La2AgIn8 in P4/mmm
functional: DFT-r2SCAN
real part of the dielectric function at 633 nm: -18
imaginary permittivity ε″ at 633 nm: 24